Simulation summary

* InCu2Zr, (110) slab, thickness: approx. 9 Å: PBEsol lattice constant a 4.485 Å, lattice constant b 6.343 Å, mean distance to the nearest neighbour 2.704 Å, height between the outermost atoms 7.054 Å
* Nb2MoSe6 in P-1: optB88-vdW density of states within about 0.4 eV of the Fermi level 0.379 states/eV per atom
* cubic Zn2Pu in #227: PBEsol lattice constant a 7.530 Å, density 11.66 g/cm³, mean distance to the nearest neighbour 2.816 Å, mean distance from Zn to its 6 nearest neighbours 2.662 Å [measured: a = 7.76 Å (Cu2Mg type, Pu-rich), density 10.54 g/cm³ (Cu2Mg type, X-ray density)]
* Al2BAs3, (010) film, about 11 Å thick (on the ordered crystal's own axes): HSE06 calculated smallest direct gap 1.489 eV
* rhombohedral Zr2Sc3N4 in #166: HSE06 calculated band gap 0.00 eV
* orthorhombic ordered CdS0.625Se0.125Te0.25 in #25, manganese at the cadmium position (Mn_{Cd}) (site 1 of 6), 1 of 16 replaced: vdW-DF2 (remark: doubtful: it includes the strain energy of another functional's geometry) substitution energy 0.14 eV
* cubic ZnAuGe (110) surface in #216, 10.7 Å thin film: r2SCAN work function 4.71 eV
* monoclinic AlNaSe2 in #15: TPSSh calculated widest gap near the Fermi level 3.481 eV, calculated gap between filled and empty levels 3.481 eV